crystal, space group, case, method, result
Ge5Si4Sn, Cm, "substitutional Bi impurity at the Ge site (Bi_{Ge}) (site 5 of 5), substitution level 1/15", PBEsol, lattice constant a 13.32 Å; lattice constant b 4.038 Å; mean distance from the doped site to its 4 nearest neighbours 2.728 Å; change in volume per atom 2.019 %
AsIn2P, R3m, -, PBE, lattice constant a 4.293 Å; lattice constant c 21.05 Å; density 4.976 g/cm³; mean distance to the nearest neighbour 2.607 Å; shortest distance between two atoms 2.584 Å
rock-salt OSr, -, "substitutional Cd impurity at the Sr site (Cd_{Sr}), substitution level 1/16", PBEsol, lattice constant a 5.107 Å; mean distance from the doped site to its 6 nearest neighbours 2.521 Å; change in volume per atom -1.540 %
I2SSb2Se, P21/m, -, PBE+D3(BJ), lattice constant a 8.537 Å; lattice constant b 4.086 Å; lattice constant c 10.27 Å; β of the conventional cell 91.07 °